First-principles data

We ran HSE06+D3(BJ) on Al2Se3 (space group Cmc21) and found that its theoretical bandgap is 2.62 eV. In experiments on Al2Se3 (wurtzite, P63mc), the band gap is 3.1 eV (298 K).
When a magnesium substitutional on iridium in A15 Nb3Ir (on 1 of 8 sublattice sites) is calculated with r²SCAN, the energy of substitution is 3.06 eV.
When a calcium substitutional on magnesium in orthorhombic MgSnPAs (space group I212121) (on 1 of 10 sublattice sites) is calculated with r²SCAN, the energy of substitution is -0.40 eV.
When the marcasite-type NiSe2(001) surface (space group Pnnm) (slab thickness = 5.4 Å) is calculated with PET-OMat-S (machine-learned potential), the surface energy γ is 0.40 J/m^2.
We ran r²SCAN+SOC on a platinum substitutional on iridium in tetragonal SrIr2Ge2 (space group I4/mmm) (on 1 of 10 sublattice sites) and found that its electronic density of states near the Fermi level (within about 0.4 eV) is 0.278 states/eV per atom.
We ran r²SCAN on neutral antisite calcium on the strontium sublattice in tetragonal SrCaIr2Si2 (space group P4mm) (24 atoms per supercell, pure elements as reference) and found that its defect formation enthalpy ΔHf is -0.06 eV.
When the tetragonal HfZrAuAg(110) surface (space group P4mm) (slab thickness = 12.2 Å) is calculated with GGA-PBEsol, the work function Φ is 4.30 eV.
When orthorhombic ZrMnP (space group Pnma) is calculated with HSE, the theoretical bandgap is 0.00 eV.
We ran LDA on tetragonal Hf5Fe4Cu (space group P4/mmm) and found that its electronic density of states near the Fermi level (within about 0.2 eV) is 0.558 states/eV per atom.
We ran r²SCAN on tetragonal MnAu2Ag (space group I-4m2) and found that its electronic density of states near the Fermi level (within about 0.2 eV) is 0.332 states/eV per atom, its average Fermi velocity is 9.014 10⁵ m/s, its DOS spin polarization near EF is -20.01 % and its maximum local spin moment is 4.402 μB.
When a zinc substitutional on copper in monoclinic Cu2HgSiS2Te2 (space group C2) (on 1 of 8 sublattice sites) is calculated with PET-MAD-S 1.6 (machine-learned potential), the energy of substitution is -0.31 eV.
When the (11-20) surface of Sc4Au2CuGa (space group R-3m) (4.7 Å film) is calculated with HSE12s, the work function Φ is 3.77 eV.